Simulation summary

When the reaction Sc(OiPr)* + 2 F* → Sc vacancy + ScF2(OiPr)(g) at a top Sc atom (originally bonded to 5 F) on ScF3(100) at its fivefold site (1.62 nm² cell) is calculated with ωB97M-V//r2SCAN+rVV10 (remark: not checked against measurements; includes a rearrangement of the surface; the vacancy's form may be peculiar to r2SCAN+rVV10), the energy to desorb the etch product is 5.70 eV.

When RuCp2 adsorbed on fluorinated wurtzite ZnO(0001), with 5.6 bridging F per nm² (coverage 0.92 per nm², intact) is calculated with rev-vdW-DF2//r2SCAN+rVV10 (remark: not checked against measurements; the slab has an unscreened polarization field; a bond of the surface opens), the adsorption energy (negative if bound) is -0.99 eV.